Calculations on Al(CH₃)₂Cl on Al-terminated RuAl(100) with 13.0 F atoms per nm² preadsorbed (slab area 1.07 × 10⁻¹⁴ cm² per cell) with rev-vdW-DF2 (remark: the surface itself rearranges; the layer rearranges into a higher form than its reference, and a lower one may exist; an adsorbed state may be short-lived) yield a shortest bond from adsorbate Cl to surface Al of 2.32 Å, a Al-C bond length within the adsorbate of 1.94 Å and a Al-Cl bond length within the adsorbate of 2.39 Å.

Calculations on Ba replacing Zr in monoclinic ZrO₂ (space group No. 14) (charge -1, spin 1/2, about C1 symmetry, nucleus: Zr with 7 O at 1.99 to 2.36 Å, 2.29 Å from the atom with the most spin) with DD-PBE0 on HSE06 geometries (remark: this charge is never the stable one; the isotropic part lacks core polarization) yield an axial ⁹¹Zr hyperfine coupling b (A∥ = a + 2b) of -0.41 MHz.

With r2SCAN on HSE06 geometries, we obtain for Ca replacing Al adjacent to Ca replacing Al in alpha-Al₂O₃ (space group No. 167) (charge -1, spin 1/2, about C1 symmetry, nucleus: Al with 6 O at 1.84 to 1.99 Å, 1.85 Å from the atom with the most spin) a quadrupole coupling eQVzz/h of ²⁷Al of 2.71 MHz and a net spin on the atom (in its Voronoi cell) of -0.003 electrons.

Calculations on the splitting of surface-bound NO into adsorbed nitrogen and oxygen atoms on Pt(111) with harmonic transition-state theory on RPBE//rev-vdW-DF2 yield a log10 of the forward rate constant in s⁻¹ (200 °C) of -11.5, a log10 of the forward rate constant in s⁻¹ (300 °C) of -7.3, a log10 of the forward rate constant in s⁻¹ (400 °C) of -4.3 and a log10 of the backward rate constant in s⁻¹ (300 °C, per site at unit coverages) of -4.7.

Calculations on a Zn atom (bonded to 4 O; 3.87 Å from the defect) at an O vacancy (charge 0; the missing O was bonded to 1 Ga and 3 Zn; nearest metals Zn at 1.5 Å, Zn at 1.6 Å, Zn at 1.9 Å, Ga at 1.9 Å and Zn at 3.7 Å) in a-GaZnO (Ga:Zn = 1:1) with r²SCAN (remark: such values missed their lab check; a learned potential made the glass) yield a quadrupole coupling C_Q of ⁶⁷Zn of -12.5 MHz and a field-gradient asymmetry η of 0.58.

Calculations on ordinary Si–O bond in the vicinity of the interface of amorphous La₂O₃ on amorphous SiO₂ (2.7 Å into the amorphous SiO2 from interface 1, total charge 0, reaction: Si-O + NH3 → Si-NH2 + H-O) with r2SCAN+rVV10 (remark: one path at one site in one model; not checked against measurements) yield a forward barrier of 2.67 eV, a reverse barrier of 2.57 eV and a reaction energy (final less initial state) of 0.09 eV.

Calculations on the oxygen vacancy with an added fluorine atom near the interface of Al₂O₃ deposited on In₀.₅Ga₀.₅As(110) (in amorphous Al₂O₃, 0.3 Å from interface 1, where Al₂O₃ meets the top (110) surface of In₀.₅Ga₀.₅As) with HSE (remark: one site in one model; includes a wider rearrangement of the stack; not checked against measurements) yield a binding energy (positive if bound) relative to a free F atom (charge 0 before and after) of 3.49 eV, a binding energy (positive if bound) relative to a free F atom (Fermi level at the VBM of In0.5Ga0.5As) of 4.51 eV, a binding energy (positive if bound) relative to a free F atom (Fermi level at mid-gap of In0.5Ga0.5As) of 4.25 eV and a binding energy (positive if bound) relative to a free F atom (Fermi level at the CBM of In0.5Ga0.5As) of 3.99 eV.

Calculations on Ti replacing Sn in rutile SnO₂ (N↑ − N↓ equivalent to 1 μB at q = +1 and 0 μB at q = 0) with HISS + one-dimensional multiphonon theory with HSE06 coupling (remark: from an extrapolated curve; near or past the s-wave limit, so it only shows fast capture; such values missed their lab check badly, and real capture can be far faster) yield a direct multiphonon capture cross-section at 300 K (hole capture at charge 0) of 1.6e-14 cm².

Calculations on gas-phase DEA of Pt(OH)(acac) giving the Pt(OH)⁻ anion and a neutral acac radical (acac: acetylacetonato) with B2GP-PLYP-D3(BJ)//ωB97X-D3(BJ) (remark: not checked against measurements) yield a thermochemical threshold energy at 0 K of 1.67 eV.

With r2SCAN on a learned potential's geometries, we obtain for one hydrogen atom introduced into the amorphous Ta₇₅Si₂₅ structure (averaged over structural models) (remark: a learned potential made the glass) a mean hop length along the easiest endless path of 1.2 Å.

With r2SCAN+rVV10, we obtain for the ligand transfer F* + SiCl4 → Cl* + SiFCl3, which hands Cl to a top Ga atom (originally bonded to 5 F; already with 2 Cl in place of as many F) on 5-fold site on the GaF₃(01-12) surface (periodic surface cell, 2.01 nm² in area) (remark: not checked against measurements; other bonds change too) a reaction energy (from the separated reactants to the adsorbed products, before desorption) of -1.01 eV.

With HSE06-D3(BJ) on r2SCAN+rVV10 geometries, we obtain for one S atom on free-standing monolayer 1H-MoS2 with O in place of one S of the upper face (arriving from the lower side, at its landing site) a calculated gap between the filled and empty levels at Γ (in a periodic sheet of 81 atoms) of 2.11 eV.

Calculations on the reaction Si-O + HCl → Si-Cl + H-O of one molecule with one Si-O bond in Si₄₄O₆₆ model of amorphous SiOₓ with x = 1.5 (at one 1.66 Å bond picked for a low transition state, with the attacked Si bonded to 2 O and 2 Si, and the leaving O to 2 Si at an angle of 145° to the bond, in the product) with r2SCAN+rVV10 (remark: the glass is a bond-switching model) yield a distance from the attacked Si to the leaving O of 2.92 Å, a distance from the attacked Si to the molecule's Cl of 2.12 Å, a distance from the molecule's Cl to the transferred H of 2.55 Å and a distance from the leaving O to the transferred H of 0.97 Å.

With DD-PBE0 on r2SCAN geometries, we obtain for Co_i in a-C:H with 36 at.% H (average of the lowest-energy sites of the cells) (remark: not checked against measurements; the glass is a bond-switching model; an electronic state is unsure; charge or spin leaves the guest in some cells) a transition level above valence band (0/-1) of 2.99 eV.

Calculations on Be on Ga's site next to Be on Ga's site in wurtzite GaN (space group P63mc) (charge -1, Cs symmetry, local vibrational mode: the 3rd highest of 9, mainly a stretch of N-Be, in a phonon gap) with HSE06 at r2SCAN's lattice (remark: its lab check passed, but had no case like this) yield a harmonic wavenumber of 524 cm-1.

Calculations on an ordered monolayer of the phosphonic acid C12H27O3P (R-PO(OH)2 → RPO3H* + H*, R = dodecyl, H* on a surface anion) on uncoated RuO₂(110) substrate (coverage 2.55 molecules nm⁻², 1 per surface cell) with optB88-vdW on rev-vdW-DF2 geometries (remark: not checked against measurements; r2SCAN+rVV10's magnetism here may be an artefact; noisy by about 0.05 eV) yield a work function of the uncoated surface of 5.75 eV.

With RPBE on rescaled r2SCAN geometries, we obtain for a free-standing wire, 0.76 nm across and running along [100], of cubic ScAl (space group No. 221) (wire stoichiometry Al₄Sc₄, 8 atoms in the 1D unit cell) (remark: not checked against measurements) an excess energy over the bulk crystal (0 K) of 0.875 eV/atom and an excess energy per nominal surface area (0 K) of 1.36 J/m².

Calculations on the aqueous conversion of [Fe(C10H13N2O8)(H2O)] (distorted octahedral, sextet, ligand bound by 2 amine N and 3 carboxyl O, protonated at carboxyl O) to [Fe(C10H13N2O8)(H2O)] (pentagonal bipyramidal, sextet, ligand bound by 2 amine N and 4 carboxyl O, protonated at carboxyl O) (ligand, in any protonation state: ethylenediaminetetraacetate) with r2SCAN-D4/SMD//B3LYP-D4 with no outer waters (remark: not checked against measurements) yield a standard Gibbs energy change at 25 °C of -9.8 kJ/mol.

With LC-ωPBE-D3(BJ)/SMD//B3LYP-D4, we obtain for the aqueous reaction of water with the SiO₂ model cluster Si(OH)₃-OSi(OSiH₃)₃ that breaks the Si–O bond (microsolvated by 3 additional waters, in pure water, associative channel) (remark: this method missed its lab check) a Gibbs energy barrier at 25 °C (largest rise from the reactants or any minimum reached first) of 77.0 kJ/mol and a log10 of the Eyring rate per bond in s⁻¹ (25 °C, in pure water) of -0.7.

With ωB97M-V//ωB97X-D3(BJ), we obtain for the gas-phase dissociative electron attachment e⁻ + Co(EtCp)(OH) → Co(EtCp)⁻ + OH (remark: not checked against measurements) a thermochemical threshold energy at 0 K of 3.58 eV.

With r2SCAN+rVV10, we obtain for the band of the bend of OH bonded to three La (the 3rd highest in wavenumber of 4 such; 3 modes per cell) at the reacting site after the step O-H* + O-HfCl3* → (O)2HfCl2* + HCl (earlier: HfCl4 binds at O-H and loses Cl as HCl) on hydroxylated hexagonal La₂O₃(0001) surface with 10.0 OH/nm² (computational cell 1.2 nm² in area) (remark: one of several forms of this termination; the product may have lower forms; less sure, as it couples to atoms that were held) a share of the named motion in the band of 69 %.

With HSE, we obtain for C on As's site next to Ga on As's site in zinc-blende GaAs (space group F-43m) (in its lowest form at each charge) (remark: the spin is unsure) a transition level above valence band (+1/0) of 0.17 eV, a pressure coefficient of the transition level's height above the valence band (+1/0) of -20 meV/GPa and a pressure coefficient of the transition level's depth below the conduction band (+1/0) of 137 meV/GPa.

With PBE0-D3(BJ)/SMD//B3LYP-D4, we obtain for the aqueous cleavage of the Ti-N bond of Ti(NH2)3-NHTi(NH2)3 (a cluster model of a nitrogen-rich nitride of Ti) by water (neat H₂O, hydrolytic route, 3 added explicit H₂O) (remark: this method missed its lab check; the metal has fewer neighbors than in many solids, so may react far more easily than its film; the metal may hold too few waters; ωB97M-V's barriers on metals are below measured ones; forms with a further bridge, which can be much lower, were left out) a log10 of the Eyring rate per bond in s⁻¹ (25 °C, in pure water) of 8.2.

With optB86b-vdW on r2SCAN geometries, we obtain for Hf on Si's site in NiSi (space group Pnma) (remark: not checked against measurements) a solution energy (against bulk Hf and bulk Si) of 0.71 eV.

Calculations on Hf replacing Si adjacent to O in an interstitial position in beta-Si₃N₄ (charge -1, spin 1/2, about C1 symmetry, nucleus: O with 1 Si at 1.79 Å, 1 Hf at 2.04 Å and 1 N at 2.06 Å, part of the defect and with the most spin) with HSE (remark: this charge is never the stable one) yield an isotropic ¹⁷O hyperfine coupling a of -39.2 MHz, an axial ¹⁷O hyperfine coupling b (A∥ = a + 2b) of -81.0 MHz, a quadrupole coupling eQVzz/h of ¹⁷O of -6.18 MHz, a field-gradient asymmetry η of 0.47, a net spin on the atom (in its Voronoi cell) of 0.489 electrons and a net s spin on the atom (in its PAW sphere) of 0.008 electrons.

Calculations on Co_Al at the Σ5 (310)[001] STGB of CsCl-type RhAl (area per solute atom of 0.84 nm²) with RPBE (remark: not checked against measurements) yield a segregation energy from a substitutional site in bulk RhAl (negative if bound) (most stable site) of -0.28 eV.

Calculations on tin at the Σ9 (114)[1-10] symmetric tilt grain boundary in fcc rhodium (solute replacing Rh at the GB plane, 1.23 nm² of boundary per solute atom) with r²SCAN (remark: this method missed its lab check) yield a segregation energy from a substitutional site in bulk Rh (negative if bound) of -0.18 eV.

Calculations on the gas-phase ligand exchange Pt(CH3)3Cp + GeH4 → PtH(CH3)2Cp + GeH3CH3 with transition-state theory with Eckart tunneling on ωB97M-V//ωB97X-D3(BJ) (remark: not checked against measurements; part of the path wasn't followed, so the barrier may be higher) yield a log10 of the reaction probability per collision (100 °C, high-pressure limit) of -27.9, a log10 of the reaction probability per collision (200 °C, high-pressure limit) of -23.0, a log10 of the reaction probability per collision (300 °C, high-pressure limit) of -19.8 and a log10 of the reaction probability per collision (400 °C, high-pressure limit) of -17.5.

With r2SCAN+rVV10, we obtain for one CO2 molecule in As₂Se₃ in the amorphous state (guest at the saddle point, in the migration bottleneck of one glass model, centred 2.23 Å from the nearest atom before gas insertion, tightest contact C to As 2.92 Å) (remark: a learned potential made the glass; a lower path may be missing) a harmonic wavenumber of the guest with the glass held still (highest mode) of 2380 cm-1, a harmonic wavenumber of the guest with the glass held still (2nd highest mode) of 1340 cm-1, a harmonic wavenumber of the guest with the glass held still (3rd highest mode) of 590 cm-1, a harmonic wavenumber of the guest with the glass held still (4th highest mode) of 510 cm-1, a harmonic wavenumber of the guest with the glass held still (5th highest mode) of 190 cm-1 and a harmonic wavenumber of the guest with the glass held still (6th highest mode) of 180 cm-1.

Calculations on the reaction Ru(C2H5)Cp(CO)2* → Ru(C2H5)Cp(CO)* + CO* on Ru(10-15) precovered with 4.1 C2H5 per nm² (1.69 nm² cell) with harmonic transition-state theory on RPBE//rev-vdW-DF2 (remark: may be too fast, as any rise to the separated fragments isn't counted; the reactant is unbound in this method, so this means little) yield a log10 of the forward rate constant in s⁻¹ (200 °C) of 10.1, a log10 of the forward rate constant in s⁻¹ (300 °C) of 10.6 and a log10 of the forward rate constant in s⁻¹ (400 °C) of 11.0.

With DD-PBE0 on HSE06 geometries, we obtain for Ca replacing Ga adjacent to Si replacing Ga in monoclinic Ga₂O₃ (charge +1, spin 1/2, on the Ga site with 4 O at a mean 1.84 Å and the Ga site with 6 O at a mean 2.00 Å, about C1 symmetry, nucleus: O with 3 Ga at 1.86 to 1.97 Å, 2.71 Å from the atom with the most spin) an isotropic ¹⁷O hyperfine coupling a of -11.2 MHz, an axial ¹⁷O hyperfine coupling b (A∥ = a + 2b) of -8.63 MHz, a quadrupole coupling eQVzz/h of ¹⁷O of 6.89 MHz and a net spin on the atom (in its Voronoi cell) of 0.046 electrons.

Calculations on the reactant complex of the gas-phase protolysis MoH2Cp2 + CH3CH2OH → MoH(CH3CH2O)Cp2 + H2 (multiplicity: singlet) with ωB97X-D3(BJ) yield a Mo-H distance (bond that the reaction breaks) of 1.68 Å, a Mo-H Mayer bond order (bond that the reaction breaks) of 0.82, a H-O distance (bond that the reaction breaks) of 0.97 Å, a H-O Mayer bond order (bond that the reaction breaks) of 0.93, a Mo-O distance (bond that the reaction forms) of 3.68 Å and a Mo-O Mayer bond order (bond that the reaction forms) of 0.00.